Simulation summary

Calculations on the wet chemical oxidation of the In-As bond in InAs (cluster model In(OH)2(H2O)-AsH2) by aqueous Br2 (3 further explicit waters, etchant at 1 mol/L, multistep oxidation) with LC-ωPBE-D3(BJ)/SMD//B3LYP-D4 (remark: this method missed its lab check; the change with temperature is unreliable; rough, as its top isn't a saddle; the metal has fewer neighbors than in many solids, so may react far more easily than its film; the metal may hold too few waters; ωB97M-V's barriers on metals are below measured ones) yield a log₁₀(k_TST/s⁻¹) per bond (80 °C, [etchant] = 1 M) of 10.8.
With rev-vdW-DF2//r2SCAN+rVV10, we obtain for the etch step (*N)2(*NH)Si(NH2) + HF(g) → (*N)(*NH)SiF(NH2) + *NH (HF breaking the Si-N back bond (to *N), with a neighbouring group of the surface as the proton's relay) on β-Si3N4(0001) with 6.0 NH2 and 6.0 NH per nm² (1.50 nm² cell) (remark: r2SCAN+rVV10 missed its lab check on barriers) a transition-state energy relative to the final state, ETS − EFS of 1.29 eV.
With DFT (r2SCAN), we obtain for Be on C's site in Si2CN4 (Aea2) (remark: this charge state isn't settled) a dNN(Be–N) at q = -1 of 1.45 angstrom, a beryllium displacement from the lattice site in the -1 charge state of 0.26 angstrom, a dNN(Be–N) at q = -2 of 1.47 angstrom and a beryllium displacement from the lattice site in the -2 charge state of 0.63 angstrom.
With DFT (r2SCAN), we obtain for the La_{B} defect in BN (F-43m, no. 216) (charge +2) a distance of the lanthanum atom from its nominal lattice position of 0.32 angstrom.
With DFT (r2SCAN), we obtain for an O atom (bonded to 4 Zn; 2.80 Å from the defect) at an O vacancy (charge 0; the missing O was bonded to 1 Ga and 3 Zn; nearest metals Zn at 1.4 Å, Zn at 1.8 Å, Zn at 1.8 Å, Ga at 3.2 Å and Zn at 3.2 Å) in amorphous gallium zinc oxide with an atomic Ga:Zn ratio of 1:2 (remark: such values missed their lab check; a learned potential made the glass; includes a lasting rearrangement of the glass) a C_Q (e²qQ/h) of ¹⁷O of 1.66 MHz and a ηQ of 0.64.
Calculations on O on N's site next to interstitial H in wurtzite AlN (P63mc) (net spin 0 μB at charge +2 and 1 μB at charge +1, in a metastable form at charge +2) with hybrid DFT (HSE06) (remark: one charge is never the lowest (negative U); the pair isn't bound at some charges) yield a configuration-coordinate difference ΔQ between the q = +2 and q = +1 equilibrium geometries of 1.95 amu^½ Å and a largest shift in atomic position between the relaxed +2 and +1 charge states of 1.01 angstrom.
With DFT (r2SCAN), we obtain for an O atom (neighbours Ga at 1.86 Å (which has 4 O), Zn at 1.93 Å (4 O), In at 2.13 Å (3 O); 2.64 Å from the defect) at an O vacancy (charge 0; the missing O was bonded to 1 In and 2 Zn; nearest metals Zn at 1.6 Å, Zn at 1.7 Å, In at 1.8 Å, Zn at 2.8 Å and In at 3.0 Å) in a-In–Ga–Zn–O with cation ratio In:Ga:Zn = 1:1:4 (remark: such values missed their lab check; a learned potential made the glass) a C_Q (e²qQ/h) of ¹⁷O of 4.25 MHz and a ηQ of 0.72.
Calculations on Ir on Hf's site in monoclinic HfO2 (P21/c) (charge -2, spin 1/2, about C1 symmetry, nucleus: Hf with 7 O at 2.04 to 2.21 Å, 3.56 Å from the atom with the most spin) with hybrid DFT (HSE06) (remark: hardly checked against measurements for such a metal; this charge is never the stable one; the isotropic part lacks core polarization) yield a smallest-magnitude principal value of the ¹⁷⁷Hf hyperfine tensor of 4.48 MHz, an intermediate-magnitude principal value of the ¹⁷⁷Hf hyperfine tensor of 4.60 MHz and a ¹⁷⁷Hf A-tensor eigenvalue of largest magnitude of 5.84 MHz.
With RPBE//r2SCAN+rVV10, we obtain for the reaction Ca* + 2 HCl(g) + 2 CO(g) → Ca vacancy holding 2 H + CaCl2(CO)2(g) at a top Ca atom (originally bonded to 5 O) on bare CaO(100) (1.37 nm² cell) (remark: not checked against measurements) an overall ΔE per removed atom of -0.87 eV.
Calculations on molybdenum substituted for tungsten at the (114)[1-10] symmetrical tilt grain boundary in C11b-structured WSi2 (substituting for W 0.6 Å from the boundary plane, one solute atom per 0.82 nm²) with DFT (r2SCAN) (remark: not checked against measurements) yield an energy of the segregated solute minus that of the solute on a substitutional site in bulk WSi2 of 0.00 eV.
With LAK on r2SCAN geometries, we obtain for an In atom (bonded to 5 O; 3.75 Å from the defect) at interstitial H (charge -1; as H on metal; nearest metals Ga at 1.8 Å, In at 1.9 Å, Ga at 2.2 Å, Ga at 3.2 Å and Ga at 3.3 Å) in amorphous In-Ga-Zn oxide (In:Ga:Zn = 1:4:1) (remark: such values missed their lab check, which had only other elements; a learned potential made the glass; usually not the lowest form at this charge; includes a lasting rearrangement of the glass) an indium-115 quadrupolar coupling C_Q of 278 MHz.
Calculations on interstitial Co in gamma-InSe (R3m) with DD-RSH-CAM (remark: a lower state may be missing; less sure for a partly filled d or f shell; this method missed its lab check) yield a (+/2+) CTL above the VBM of 1.05 eV and a (+/2+) CTL below the CBM of 0.39 eV.
With ωB97X-D3(BJ), we obtain for the gas-phase conversion of SiH2I2 to SiHI2OOH via protonolysis by H2O2 with release of H2 a Si–H interatomic distance for the bond that reacts in the first reactant of 1.48 angstrom, a Mayer bond index for the Si-H bond that reacts in the first reactant of 0.94, a q(Si) (Hirshfeld, reactant 1) of 0.24 e, a separation between the H and O atoms of the second reactant's reacting bond of 0.97 angstrom and a second-reactant Mayer bond order for the H–O bond that undergoes reaction of 0.98.
With LAK on r2SCAN geometries, we obtain for an O atom (bonded to 1 Ga and 2 Zn at 1.81 to 2.02 Å) in amorphous gallium zinc oxide with an atomic Ga:Zn ratio of 2:1 (defect-free, quenched sample 4) (remark: such values missed their lab check; a learned potential made the glass) a C_Q (e²qQ/h) of ¹⁷O of 4.92 MHz.
Calculations on BAs (F-43m, no. 216) (in tension along [211], other stresses relaxed) with DFT (PBEsol) yield a Cauchy stress at 15% tensile strain of 30.2 GPa, a Cauchy stress at 17.5% tensile strain of 30.7 GPa, a Cauchy stress at 18.8% tensile strain of 30.3 GPa and a Cauchy stress at 20% tensile strain of 28.2 GPa.
With PW6B95-D3(BJ)//ωB97X-D3(BJ), we obtain for gaseous Rh(CH3C(O)O)Cl2 a relative energy of the singlet (triplet taken as zero) of 17.0 kJ/mol.